DFT results

crystal	system	theory	remark	result
outward hopping of S atoms at the stepped (211) facet of Ir	S coverage 1.4 nm⁻², lowest-energy subsurface site (depth ≤ 2.15 Å) → lowest-energy adsorption site	BEEF-vdW on rescaled rev-vdW-DF2 geometries	not checked against measurements; a host atom moved far off its site; the saddle leads to a state with a displaced host atom	overall classical barrier height (ZPE excluded) 0.12 eV
inward diffusive transport of H at the mixed Si–Ti termination of TiSi(210)	axes b < c < a, the most weakly bound atom of an adsorbed layer of 10.3 H atoms/nm² (10 per cell), with the others left on the surface, from its most stable site on the surface to that up to 2.15 Å deep	r²SCAN+rVV10 on rescaled rev-vdW-DF2 geometries	not checked against measurements; the saddle leads to a state with another adatom moved	overall classical barrier height (ZPE excluded) 0.66 eV
InF₃ (01-12) surface	ligand transfer F* + Ga(NMe2)3 → NMe2* + GaF(NMe2)2, which hands NMe2 to a top In atom (originally bonded to 6 F), A = 1.17 nm² per surface cell	rev-vdW-DF2//r²SCAN+rVV10	r2SCAN+rVV10 missed its lab check on barriers; a higher saddle may lie on the way; a lower path may exist; a structure isn't fully relaxed; its electronic state is in doubt; the product has a lower form; the saddle may be that of another motion	effective activation energy E_a,eff (largest uphill climb from any state to a later one, desorption included) 3.54 eV
oxygen ingress at the stepped (211) face of rhodium	5.6 O/nm² (4/cell), weakest-bound adatom, surface → subsurface (≤ 2.15 Å deep), most stable site of each, rest on the surface	r²SCAN+rVV10 on rescaled rev-vdW-DF2 geometries	not checked against measurements; the slab may have a lower magnetic state	overall classical barrier height (ZPE excluded) 2.46 eV
alpha-AlF₃ (01-12) slab with one surplus AlF₃ formula unit on the surface	ligand transfer F* + Hhfac → hfac* + HF, which hands hfac to the added Al atom (originally bonded to 5 F), A = 1.92 nm² per surface cell	r²SCAN+rVV10	this method missed its lab check on barriers; a higher saddle may lie on the way; a lower path may exist; the barrier may be largely the molecule's release from another site; the product has a lower form	effective activation energy E_a,eff (largest uphill climb from any state to a later one, desorption included) 2.43 eV
fluorinated β-Ga₂O₃(010) with 11.6×10¹⁴ F/cm²	ligand transfer F* + Al(C2H5)3 → C2H5* + AlF(C2H5)2, which hands C2H5 to a top Ga atom (originally bonded to 3 F and 2 O), A = 1.37 nm² per surface cell	r²SCAN+rVV10	this method missed its lab check on barriers; a more strongly bound state lies off this path; the saddle may be that of another motion; the surface is metastable, as it has a lower form	effective activation energy E_a,eff (largest uphill climb from any state to a later one, desorption included) 1.95 eV
inward diffusion of F at the Ni/Si-terminated NiSi(111) surface	axes b < a < c, the most weakly bound atom of an adsorbed layer of 10.4 F atoms/nm² (8 per cell), with the others left on the surface, from its most stable site on the surface to that up to 2.15 Å deep	BEEF-vdW on rescaled rev-vdW-DF2 geometries	not checked against measurements; metastable, as a structure with a displaced host atom lies lower; the saddle leads to a state with another adatom moved	overall classical barrier height (ZPE excluded) 3.32 eV
Ti(0001) with 0.8 Br per nm² on its terrace	etch step *Ti + *Br → TiBr(g) (the Ti is an adatom, and takes Br from the terrace), 1.19 nm² cell	rev-vdW-DF2//r²SCAN+rVV10	not checked against measurements; its electronic state is in doubt; r2SCAN+rVV10's magnetism here may be an artefact; the open-shell product is less sure; the saddle may be that of another motion	effective activation energy E_a,eff (largest uphill climb from any state to a later one, desorption included) 4.95 eV
amorphous form of AlOF	ligand transfer F* + Zn(CH3)2 → CH3* + ZnF(CH3), which hands CH3 to a top Al atom (originally bonded to 4 F and 2 O), A = 1.39 nm² per surface cell	rev-vdW-DF2//r²SCAN+rVV10	r2SCAN+rVV10 missed its lab check on barriers; a higher saddle may lie on the way; a lower path may exist; a more strongly bound state lies off this path; one site of one small amorphous model; the barrier may be largely the molecule's release from another site; the starting site has a lower form	effective activation energy E_a,eff (largest uphill climb from any state to a later one, desorption included) 1.56 eV
inward migration of Si at the (100) surface of ferromagnetic Ni	silicon at 1.8 atoms/nm², surface-to-subsurface, from the lowest-energy surface site to the lowest-energy site 2.15–4.3 Å deep	RPBE on rescaled rev-vdW-DF2 geometries	not checked against measurements; the saddle leads to a state with a displaced host atom	overall classical barrier height (ZPE excluded) 2.95 eV
otherwise clean GaAs(001) with the β2(2×4) reconstruction	reaction PH3(g) + Cl* → PH2* + HCl(g) (exchange with a surface group; the molecule's H atom bonds to the surface group's Cl atom, and the rest of the molecule stays on the surface) at a surface Ga atom at the trench's edge, with an H-terminated As neighbour, 2.55 nm² supercell	RPBE//r²SCAN+rVV10	not checked against measurements; a higher saddle may lie on the way; the barrier may be largely the molecule's release from another site; the path ends above the lowest product, and the step's own rise may be far lower	maximum uphill energy along the full pathway through desorption, from any state to any later one 1.93 eV
outward diffusion of F at the Ru(10-10) surface	1.4 F atoms/nm², from its most stable site 2.15 to 4.3 Å deep to that up to 2.15 Å deep	BEEF-vdW on rescaled rev-vdW-DF2 geometries	not checked against measurements	overall classical barrier height (ZPE excluded) 0.85 eV
α-quartz SiO₂(10-10) surface with 7.6 vicinal Si-OH groups per nm²	etch step (*O)3Si(OH) + H2O(g) + H2O(g) → (*O)2Si(OH)2 + *OH + H2O(g) (H2O breaking the Si-O back bond, with a second H2O as the proton's relay), 1.31 nm² slab model	RPBE//r²SCAN+rVV10	r2SCAN+rVV10 missed its lab check on barriers; a better way to the gas may need less; a lower path may exist	largest forward energy span between any two states of the reaction profile, including desorption 3.06 eV
fluorinated wurtzite ZnO(10-10) with 11.9 F/nm²	ligand transfer F* + SiF3Cl → Cl* + SiF4, which hands Cl to a top Zn atom (originally bonded to 4 F and 1 O), A = 1.34 nm² per surface cell	HSE06-D3(BJ)//r²SCAN+rVV10	r2SCAN+rVV10 missed its lab check on barriers; a higher saddle may lie on the way; other bonds change too; the product has a lower form; the saddle covers only a later part of the step; the saddle may be that of another motion; the surface is metastable, as it has a lower form	effective activation energy E_a,eff (largest uphill climb from any state to a later one, desorption included) 0.80 eV
inward migration of atomic oxygen at the (100) surface of copper	5.1 O/nm² (3/cell), weakest-bound adatom, surface → subsurface (≤ 2.15 Å deep), most stable site of each, rest on the surface	rev-vdW-DF2	not checked against measurements	overall classical barrier height (ZPE excluded) 1.59 eV; ZPE(TS) − ZPE(IS) -0.02 eV; preexponential factor A at 300 °C 6.8e+12 s⁻¹
outward migration of atomic fluorine at the silicon-terminated (011) surface of PtSi	lattice axes b < a < c, F coverage 5.1 nm⁻² (4 atoms per cell), most weakly bound adatom moved from its most stable site up to 2.37 Å deep to its most stable surface site, other adatoms remaining on the surface	r²SCAN+rVV10 on rescaled rev-vdW-DF2 geometries	not checked against measurements; the saddle leads to a state with a displaced host atom	overall classical barrier height (ZPE excluded) 1.77 eV